Simulation summary

crystal & space group & case & functional & remark & surface energy γ [J/m2] \\
\hline
Co4Cu & Immm & (001) surface, 12.2 Å film & GGA-PBE & doubtful: it includes the strain energy of another functional's geometry & 2.83 \\